Calculated properties

* Cl at the symmetric (101̄1)[12̄10] tilt GB in Ru (hcp), sitting substitutionally on Ru positions, solute excess counted as 2.53 solute atoms per nm²: r2SCAN + Landauer transport (remark: this method missed its lab check on pure metals' clean boundaries; may not be converged) specific resistance added to the clean boundary's 0.279 fΩ m², specific resistance 0.563 fΩ m², mean electron reflection probability 47.8 %, Landauer conductance per area 0.8484 ×10¹⁵ S/m²
* Al-decorated Σ13(510)/[001] STGB in bcc-Mo, sitting substitutionally on Mo positions, solute excess counted as 1.32 solute atoms per nm²: PBEsol + Landauer transport (remark: the same calculation in r2SCAN missed its lab check on pure metals' clean boundaries; may not be converged) specific resistance added to the clean boundary's 0.098 fΩ m², specific resistance 0.658 fΩ m², mean electron reflection probability 45.5 %, Landauer conductance per area 0.6922 ×10¹⁵ S/m²
* Al-decorated Σ9 (221)[11̄0] symmetric tilt grain boundary in fcc Cu, sitting substitutionally on Cu positions, solute excess counted as 5.21 solute atoms per nm²: PBEsol + Landauer transport (remark: the same calculation in r2SCAN missed its lab check on pure metals' clean boundaries; the solute hardly binds there; the solute's site lies off the boundary plane; may not be converged) specific resistance added to the clean boundary's 0.058 fΩ m², specific resistance 0.304 fΩ m², mean electron reflection probability 25.8 %, Landauer conductance per area 0.8465 ×10¹⁵ S/m²